reaction AlCpI* → AlI* + (Cp)* on Al/Co-terminated CoAl(110) / harmonic transition-state theory on r2SCAN+rVV10//rev-vdW-DF2 (remark: the same calculation in rev-vdW-DF2 missed its lab check on barriers; an adsorbate's ring lies on the surface, and has nearly left its metal; the energy of spin polarization is rev-vdW-DF2's; the program warned about an electronic state; the slab's lower magnetic state isn't used) / log10 of the rate constant of the forward reaction in s⁻¹ at 200 °C 6.5 / log10 of the rate constant of the forward reaction in s⁻¹ at 300 °C 7.7 / log10 of the rate constant of the forward reaction in s⁻¹ at 400 °C 8.5
ZnInGaO4 in #160, As_O, direction-averaged, neutral defects on Ga1Zn3-coordinated oxygen sites of the ordered structure, 1 unpaired spin each / PBEsol (partly with r2SCAN force constants) + T-matrix and Boltzmann transport (remark: the same calculation in r2SCAN missed its lab check; leaves out scattering by the defect's spin or reorientation; rough, as it's largely extrapolated to long waves; the real, disordered material conducts heat much less well) / phonon heat conductivity for 1 × 10²¹ defects per cubic centimeter at room temperature 5.93 W/(m K)
ferroelectric t-PbZr0.5Ti0.5O3(001) (P4mm) between (001)-oriented silver plates with no voltage across them, 16 cation planes thick, ending in (Zr,Ti)O2 below and PbO above, ordered alloy, fcc Ag strained to fit the film, single domain, polarized toward the top interface, at the interface that the polarization points toward / r2SCAN+rVV10 (remark: not checked against measurements) / 2D density of Pb(film)···Ag(electrode) close contacts 25.2 per nm² / minimum d(Pb–Ag) across the interface (film Pb, electrode Ag) 3.15 Å / average contact length d_avg from lead in the film to silver in the electrode 3.15 Å
the reaction RhCl(CO)2* + Al* → Rh(CO)2* + AlCl* on Al/Rh-terminated RhAl(110) precovered with 15.8 Al per nm², 1.01 nm² cell / harmonic transition-state theory on rev-vdW-DF2 (remark: this method missed its lab check on clean surfaces' barriers; the surface itself rearranges; a bond is so stretched that an adsorbate may be little more than its pieces; an adsorbed state may be short-lived; it may split as it lands; no saddle, as the path falls straight to the products; may be too fast, as any rise to the separated fragments isn't counted) / log10 of the forward rate constant in s⁻¹ at 200 °C, per site at unit coverages 13.0 / log10 of the forward rate constant in s⁻¹ at 300 °C, per site at unit coverages 13.1 / log10 of the forward rate constant in s⁻¹ at 400 °C, per site at unit coverages 13.1
gaseous MnCp(CO)2(N2)⁺, doublet, cation of: dicarbonyl(cyclopentadienyl)(dinitrogen)manganese / ωB97X-D3(BJ) / E_ZPE 3.029 eV
SiMe3(NMe2) adsorbed on GaN(0001), with three Cl for every four top Ga atoms, non-dissociative adsorption, θ = 0.95 nm⁻² / RPBE-D3//r2SCAN+rVV10 (remark: not checked against measurements; the gap nearly closes, so it's sensitive to the cell and method; the slab has an unscreened polarization field) / adsorption energy (negative if bound) -0.46 eV
thermal ALD Cu from Cu(hfac)(COD) with subsequent Al(CH3)3 exposures on Cu(111), doses: 10 Pa for 2 s then 100 Pa for 10 s, with 5 s purges, cod: 1,5-cyclooctadiene, hfac: hexafluoroacetylacetonate / a mean-field microkinetic model on optB88-vdW//rev-vdW-DF2 (worse than guessing on published processes) (remark: this model missed its lab check; the window may not be saturated; the precursor already loosens a ligand as it lands; the model has no sink for the precursor's carbon, so any that stays limits growth) / lower limit of the ALD temperature window (scanned from 50 to 400 °C) 100 °C
clean Si(001)-(2×1) surface, band of the rock of AsH2 bonded to Si (one mode per cell) at the reacting site after the step AsH3(g) → AsH2* + H* (at the two atoms of one dimer (bare Si and bare C)), 2.4 nm² surface cell / r2SCAN+rVV10 (remark: the product may have lower forms) / harmonic vibrational wavenumber ν̃ 629 cm-1
short-circuited capacitor of tetragonal P4mm PbZr0.5Ti0.5O3(001) with Ir-terminated IrAl(001) electrodes, 17 cation planes thick, ending in PbO, ordered alloy, CsCl-type IrAl strained to fit the film, abrupt single-domain model / RPBE on r2SCAN+rVV10 geometries (remark: the same calculation in r2SCAN+rVV10 missed its lab check; the electrode is strained by up to 5.7%; includes any change in the interface's bonding) / Δφ_Bn on switching P from pointing toward the electrode to pointing away from it -0.07 eV
CH3NH* → CH2NH* + H*, Al/Cu-terminated η2-CuAl(001), axes b < c < a / rev-vdW-DF2 (remark: this method missed its lab check; the saddle is mainly another motion than the bond's breaking) / barrier height from the adsorbed reactant to the transition state 1.23 eV
reaction Ni(iPr-amd)2(g) + 3 AlH3(N(CH3)3)(g) → NiAl3(s) + 2 CH3CH(CH3)NC(CH3)NC(CH3)CH3(g) + 3 N(CH3)3(g) + 11/2 H2(g), iPr-amd: N,N'-diisopropylacetamidinate / rev-vdW-DF2 (remark: this method missed its lab check, putting depositions too far uphill) / electronic reaction energy ΔE_r -0.82 eV / Gibbs free energy change at 200 °C for gaseous reactants and products each at 1 bar -5.51 eV / Gibbs free energy change at 300 °C for gaseous reactants and products each at 1 bar -6.38 eV / Gibbs free energy change at 400 °C for gaseous reactants and products each at 1 bar -7.25 eV
ZB InP, Na_In, M_tot = 1 μ_B at q = -1, M_tot = 0 μ_B at q = -2 / hybrid DFT (HSE06) (remark: such values missed their lab check) / 1D effective phonon energy ħΩ, charge -1, -1/-2 CCD 12 meV / relaxation energy in charge state -2, from the equilibrium geometry of charge state -1 0.32 eV / Huang–Rhys factor in charge state -2, starting from the geometry of charge state -1 23 / 1D effective phonon energy ħΩ, charge -2, -1/-2 CCD 13 meV / emission linewidth at 0 K for electron capture by the -1 charge state 0.16 eV